Calculated properties

Q: What does HSE06 give for a F–Nb defect pair (F_O–Nb_Hf) in monoclinic HfO2 (charge 0, spin 1, on the O site with 3 Hf at a mean 2.08 Å, about C1 symmetry, nucleus: F with 2 Hf at 2.12 to 2.23 Å and 1 Nb at 2.22 Å, part of the defect, 2.22 Å from the atom with the most spin) (remark: in a test radical the isotropic part was over 25% off the all-electron value)?
A: The isotropic ¹⁹F hyperfine coupling constant is -1.28 MHz and the axial component b of the fluorine-19 hyperfine interaction (A∥ = a_iso + 2b) is 10.7 MHz.

Task: estimate the PBEsol on HSE06 geometries result for F on O's site next to Mg on Hf's site in HfZrO4 (space group Pc) (polar orthorhombic phase, Hf and Zr in alternate (001) planes, charge 0, spin 1/2, on the O site with 1 Hf and 2 Zr at a mean 2.11 Å, about C1 symmetry, nucleus: F with 2 Zr at 2.11 to 2.25 Å and 1 Mg at 2.28 Å, part of the defect, 3.03 Å from the atom with the most spin) (remark: this charge is never the stable one; in a test radical the isotropic part was over 25% off the all-electron value).
Answer: isotropic ¹⁹F hyperfine coupling constant -2.58 MHz and axial component b of the fluorine-19 hyperfine interaction (A∥ = a_iso + 2b) 3.72 MHz

Task: estimate the r²SCAN on HSE06 geometries result for a Ca–F defect pair (Ca_Al–F_O) in alpha-Al2O3 (space group #167) (charge +1, spin 1/2, about C1 symmetry, nucleus: F with 2 Al at 1.83 to 1.99 Å and 1 Ca at 2.10 Å, part of the defect, 5.73 Å from the atom with the most spin) (remark: in a test radical the isotropic part was over 25% off the all-electron value).
Answer: isotropic ¹⁹F hyperfine coupling constant -1.03 MHz and axial component b of the fluorine-19 hyperfine interaction (A∥ = a_iso + 2b) 0.81 MHz

Task: estimate the DD-PBE0 on HSE06 geometries result for Mg on In's site next to interstitial F in bixbyite In2O3 (space group Ia-3) (charge -1, spin 1/2, on the In site with 6 O at a mean 2.18 Å, about C1 symmetry, nucleus: F with 2 In at 2.13 to 2.16 Å and 1 O at 2.33 Å, part of the defect, 2.33 Å from the atom with the most spin) (remark: a lower, rearranged state exists).
Answer: isotropic ¹⁹F hyperfine coupling constant 107 MHz, axial component b of the fluorine-19 hyperfine interaction (A∥ = a_iso + 2b) 104 MHz and net spin within the atom's Voronoi cell 0.050 electrons

Q: What does r²SCAN on HSE06 geometries give for a F–P defect pair (F_C–P_C) in 4H-SiC (4H polytype, charge +1, spin 1/2, on the quasi-cubic site of C and the quasi-cubic site of C, about C1 symmetry, nucleus: F with 1 Si at 1.63 Å, part of the defect, 2.23 Å from the atom with the most spin) (remark: in a test radical the isotropic part was over 25% off the all-electron value)?
A: The isotropic ¹⁹F hyperfine coupling constant is 562 MHz and the axial component b of the fluorine-19 hyperfine interaction (A∥ = a_iso + 2b) is 51.6 MHz.

Task: estimate the PBEsol on HSE06 geometries result for a Ge–F defect pair (Ge_Ga–F_i) in hexagonal GaN (charge +1, spin 1/2, about C1 symmetry, nucleus: F with 1 Ga at 1.87 Å, part of the defect, 2.15 Å from the atom with the most spin) (remark: this charge is never the stable one; in a test radical the isotropic part was over 25% off the all-electron value).
Answer: isotropic ¹⁹F hyperfine coupling constant 262 MHz and axial component b of the fluorine-19 hyperfine interaction (A∥ = a_iso + 2b) 150 MHz

Task: estimate the DD-PBE0 on HSE06 geometries result for a F–Zr defect pair (F_O–Zr_La) in hexagonal La2O3 (space group #164) (charge -1, spin 1/2, on the O site with 6 La at a mean 2.73 Å, about C1 symmetry, nucleus: F with 5 La at 2.61 to 2.93 Å and 2 O at 2.94 to 2.98 Å, part of the defect, 2.77 Å from the atom with the most spin) (remark: the cell is far too small for this state).
Answer: isotropic ¹⁹F hyperfine coupling constant 3.56 MHz, axial component b of the fluorine-19 hyperfine interaction (A∥ = a_iso + 2b) 0.67 MHz and net spin within the atom's Voronoi cell 0.001 electrons

Task: estimate the PBEsol on HSE06 geometries result for a F–vacancy defect pair (F_O–v_O) in cubic Y2O3 (space group #206) (charge 0, spin 1/2, about C1 symmetry, nucleus: F with 4 Y at 2.33 to 2.58 Å, part of the defect, 2.58 Å from the atom with the most spin) (remark: in a test radical the isotropic part was over 25% off the all-electron value).
Answer: isotropic ¹⁹F hyperfine coupling constant 41.3 MHz and axial component b of the fluorine-19 hyperfine interaction (A∥ = a_iso + 2b) 9.25 MHz